Simulation summary

MACE-MPA-0 (machine-learned potential) gives Ru6Zn2Si3Ge in I4mm, #107 (remark: doubtful: the cell and its end members may not have kept one structure) an energy of mixing ΔE_mix (reference states: Ru3ZnSi2 and Ru3ZnGe2, both in space group P4/mmm) of 6.820 meV atom⁻¹.